DFT results

Formula & Symmetry & Functional & Bulk modulus B$_{0}$ [GPa] \\
\hline
GaAsSSe3 & P1 & PET-MAD-S 1.6 (machine-learned potential) & 21 \\
V2NiCu & P4/mmm & MACE-MPA-0 (machine-learned potential) & 155 \\